Computed values

RPA@r2SCAN run on SrO in P6_3/mmc finished: relative energy (rocksalt phase = 0) = 96.71 meV atom⁻¹
PET-MAD-S 1.6 (machine-learned potential) run on zinc-blende ZnSe in F-43m, started as R3m finished: relative energy (rocksalt phase = 0) = -327.7 meV atom⁻¹
MACE-MPA-0 (machine-learned potential) run on rock-salt HgO in Fm-3m, started as I4/mmm finished: relative energy (rocksalt phase = 0) = 0.00 meV atom⁻¹
DFT-LDA run on BiTe in P4/mmm (remark: doubtful: it includes the strain energy of another functional's geometry) finished: relative energy (rocksalt phase = 0) = -0.63 meV atom⁻¹
MS-B86bl run on KAt in F-43m finished: relative energy (rocksalt phase = 0) = 62.65 meV atom⁻¹
RPA@r2SCAN run on wurtzite HgSe finished: relative energy (rocksalt phase = 0) = -116.8 meV atom⁻¹
RPA@r2SCAN run on zinc-blende TiC in F-43m finished: relative energy (rocksalt phase = 0) = 724.0 meV atom⁻¹
DFT-LDA run on CsCl-type LiCl finished: relative energy (rocksalt phase = 0) = 282.9 meV atom⁻¹